Calculated properties

Crystal, Space group, Theory, Remark, Result
La3Pd4In7, "C2/m, #12", r2SCAN, "metallic, and in good metals electrons carry most of the heat", B/G ratio 3.33; longitudinal sound velocity vL 3.70 km s⁻¹; transverse wave speed cT 1.72 km s⁻¹; average elastic wave velocity vm 1.93 km s⁻¹; ΘD 202 K; κ_min 0.49 W/m-K
CrOCl, "Pmmn, #59", r2SCAN+U+rVV10, -, "in-plane effective electron mass m*e,∥ 1.4 m_e; electron DOS mass mde 2.2 m_e; NC (300 K) 8.2e+19 per cm³; E(next same-spin CB) − E(lowest CB) 0.16 eV; spin splitting between the conduction band edges 0.96 eV; mh* 1.2 m_e"
Rb3Y2NpTe6, C2/m, HSE06, -, computed smallest direct gap 2.23 eV
NiTiAsO6, "P-31c, #163", r2SCAN+U, -, compression modulus 164 GPa
C20H12F6O4, "P-1, #2", r2SCAN+rVV10, -, electron DOS mass mde 6.6 m_e; NC (300 K) 4.3e+20 per cm³; energy distance from the lowest conduction band to the next 2.14 eV; mh* 13 m_e; density-of-states mass md* for holes 15 m_e; effective DOS Nv (T = 300 K) 1.5e+21 per cm³
ZnVMoO4, "C2/c, #15", r2SCAN+U, -, electron effective mass along a direction 9° from [100] 2.0 m_e; conduction-band effective mass along b 2.1 m_e; electron m* at 9° relative to the a–b plane normal 11 m_e
BiGa2Se4, "P4/nnc, #126", r2SCAN+rVV10, -, me* in the ab plane 1.9 m_e; me*[001] 0.82 m_e
La2NiPt3Si4, P-4m2, r2SCAN, -, computed bandgap energy 0.00 eV
Sc2Co3Si4, "Cmce, #64", r2SCAN, -, volume-normalized absorption cross section of a small nanosphere in water (400–700 nm) 15 μm²/μm³; volume-normalized absorption cross section of a small nanosphere in water (700–1350 nm) 5.6 μm²/μm³
FeZrI6, "P-31m, #162", r2SCAN+U+rVV10, -, V/N 37.4 Å³ per atom
Nb2IrAu, "P4/mmm, #123", r2SCAN, -, unscreened free-carrier plasma energy ħω_p 6.08 eV; lowest bare plasma energy over all polarisations 4.24 eV; energy of the lowest-lying plasmon 12.86 eV; negative of the ratio of the real to the imaginary part of the permittivity at 633 nm 0.11; fraction of incident sunlight absorbed by an opaque specimen 36 %; visible light transmittance of a 10 nm film 18 %
Ca2Pd9Ga3, "C2/c, #15", r2SCAN, -, Bader volume averaged over Ca sites 12.6 Å³; Bader volume averaged over Pd sites 18.7 Å³; Bader volume averaged over Ga sites 13.0 Å³